Simulation summary

When a (001) film of Rh (about 9 Å thick) is calculated with r²SCAN, the workfunction is 5.12 eV.